Simulation summary

Formula, Case, Method, Result
product complex of the gas-phase abstraction Ni(acac)2 + OH → Ni(CH3C(O)CHC(CH2)O)(acac) + H2O, quartet; acac: acetylacetonate, ωB97X-D3(BJ), Ni-O distance (additional bond between the two reactants) 2.20 Å; Ni-O Mayer bond order (additional bond between the two reactants) 0.32; total Hirshfeld charge on the first reactant's atoms 0.06 e; net spin population on the first reactant's atoms 2.97
gaseous Ni(dmamp)⁺, "triplet, cation of: (1-dimethylamino-2-methyl-2-propoxo)nickel", ωB97X-D3(BJ), Ni-O distance 1.734 Å; Ni-N distance 1.970 Å; N-Ni-O angle 96 degrees
gaseous Ni(dmamp)2, name: bis(1-dimethylamino-2-methyl-2-propoxo)nickel, ωB97X-D3(BJ), Ni-O distance (center to ligand) 1.840 Å; Ni-N distance (center to ligand) 1.950 Å; N-Ni-N angle 180 degrees; smallest N-Ni-O angle 88 degrees; largest N-Ni-O angle 92 degrees; O-Ni-O angle 177 degrees